DFT results

formula, symmetry, system, theory, onset energy of strong light absorption (abs. coeff. 10/μm) [eV], reflectivity at 589 nm [%], RI at 589 nm, extinction coefficient at 589 nm, RI at 193 nm, extinction coefficient at 193 nm, expt.
wurtzite-derived Mg2PN3, -, +1.5% uniaxial strain along [001], r²SCAN, 5.666, 11.53, 2.028, 0.000, 2.727, 0.507, -
BN, F-43m, -, GGA-PBEsol, 8.796, 13.98, 2.194, 0.000, 2.488, 0.000, "refractive index = 2.1 (zinc blende, 300 K, infrared)"